DFT results

AlPt (No. 123), (110) slab, thickness t = 13.7 Å / PBE / work function φ 4.82 eV
AgCuZn3 (No. 156), (11-20) slab, thickness t = 6.4 Å / PBE / work function φ 4.23 eV